DFT results

the surface reaction IrCl(CO)3* → Ir(CO)3* + Cl* on the Si-terminated IrSi(011) surface (axes b < a < c) was studied in rev-vdW-DF2 (remark: it probably has a faster way to split), where its Ir-Cl distance in the transition state (breaking bond) equals 2.86 Å, its magnitude of the transition state's imaginary frequency (rigid slab) equals 35 cm-1, its net Bader charge on the adsorbate in the transition state equals -1.38 e and its zero-point correction to the forward barrier equals 0.01 eV. IrCl(CO)3_ads + AlH2_ads → Ir(CO)3_ads + AlH2Cl_ads over Ir(111) was studied in rev-vdW-DF2, where its Ir-Cl distance in the transition state (breaking bond) equals 3.18 Å, its Cl-Al distance in the transition state (forming bond) equals 3.11 Å, its magnitude of the transition state's imaginary frequency (rigid slab) equals 76 cm-1, its net Bader charge on the adsorbate in the transition state equals 0.63 e and its zero-point correction to the forward barrier equals 0.00 eV.